With r²SCAN with spin–orbit coupling, we obtain for Sr2PbGe2 (Cmmm) (r2SCAN structure, axes a < c < b) a Sharvin conductance per unit area through the (111) plane of 0.314 ×10¹⁵ S/m².
Calculations on the gas-phase ion-pair formation e⁻ + AlH(NMe3) → AlH⁻ + NMe3⁺ + e⁻ with B2GP-PLYP-D3(BJ)//ωB97X-D3(BJ) (remark: not checked against measurements) yield a thermochemical reaction threshold ΔE(0 K) of 8.31 eV.
Calculations on B1 MgO with 2 substitutional Ba on the Mg sublattice per 16-formula-unit supercell (one quasi-random cell, stress-free, space group Fmm2, pseudocubic axes a ≤ b ≤ c) with LDA (remark: not checked against measurements; the rock-salt cell is partly reconstructed) yield a lattice parameter along the a axis of 4.121 angstrom, a b-axis length of 4.570 angstrom, a cell length c of 4.570 angstrom, a volume per formula unit of 21.50 Å^3 and a maximum angular distortion of the unit cell from 90° of 2.2 °.
With rev-vdW-DF2, we obtain for AlH2(acac)* on Al–Sc-terminated Al3Sc(111) (acac: acetylacetonate) (remark: this method missed its lab check) an adsorption energy E_ads (negative = bound) of -1.77 eV and a formation energy referenced to solid Al and gas-phase CH4, H2O and H2 of 2.46 eV.
With DD-r²SCAN, we obtain for a Ni atom occupying a Hf lattice site in monoclinic hafnium(IV) oxide (No. 14) (net spin 1 μB at charge -1 and 2 μB at charge -2) (remark: the spin is unsure; the host also self-traps holes; such barriers missed their lab check, and real ones can be far lower) a ΔEb for h⁺ capture (Marcus), initial charge state -2 of 0.06 eV.
Calculations on an isolated pair of neutral Li and Xe atoms (lowest electronic state found, relative to the separate atoms) with scalar-relativistic MP2 (remark: not checked against measurements) yield an interatomic potential at 0.9 Å of 66.32 eV, an interatomic potential at 1 Å of 46.70 eV, an interatomic potential at 1.1 Å of 33.63 eV, an interatomic potential at 1.2 Å of 24.40 eV, an interatomic potential at 1.3 Å of 17.67 eV and an interatomic potential at 1.4 Å of 12.71 eV.
Calculations on the gas-phase reaction SiMe3(NiPr2) → SiMe3(NHiPr) + propene with ωB97M(2)//PBE0-D3(BJ) (remark: not checked against measurements) yield a 298 K reaction enthalpy of 55.9 kJ mol⁻¹.
With ωB97M-V//PBE0-D3(BJ), we obtain for gaseous Ru(guan)3 (guan: N,N'-diisopropyl-2-dimethylamidoguanidinato) an electronic ground-state spin multiplicity of 2.
With r²SCAN+rVV10, we obtain for a slab model of the tetragonal ZrO2 (112) surface (P42/nmc, free-standing, 8 cation layers) (indexed on a 3.6 × 3.6 × 5.2 Å cell, with 3 HF taken up on each face per 37 Å² cell) (remark: not checked against measurements; it may have no barrier to the lower form; only metastable) a separation of cation layers 1 and 2 (layer 1 outermost, mean of the two faces) of 1.727 angstrom, a separation of cation layers 2 and 3 (layer 1 outermost, mean of the two faces) of 1.926 angstrom, a separation of cation layers 3 and 4 (layer 1 outermost, mean of the two faces) of 1.784 angstrom and a separation of cation layers 4 and 5 (layer 1 outermost, mean of the two faces) of 1.863 angstrom.
Calculations on interstitial O near the interface of amorphous Al2O3 on amorphous InGa3Zn2O8 (1.6 Å into the amorphous InGa3Zn2O8 from interface 2, bonded to 1 O at charge +2, bonded to 2 Ga + 1 Zn at charge -2) with TASK (remark: one site in one model; the glass itself may hold the carrier; includes a wider rearrangement of the stack; not converged with the cell's size; the same calculation in HSE06 missed its lab check) yield a trap energy ET − EV for the +2/+1 transition, with respect to the a-InGa3Zn2O8 valence band of 0.36 eV.
With RPBE//r²SCAN+rVV10, we obtain for the reaction Al (adatom) + Ga (top layer) → Al (top layer) + Ga (adatom) (an adatom's exchange into the top layer) on clean (110)-oriented GaP surface (1.25 nm² cell) (remark: not checked against measurements) a reaction energy (negative = exothermic) of -0.76 eV.
Calculations on the gas-phase reaction TeHPh → Te + C6H6 with CCSD(T)//PBE0-D3(BJ) (remark: not checked against measurements; spin-orbit coupling is treated only roughly) yield a 298 K reaction enthalpy of 70.0 kJ mol⁻¹.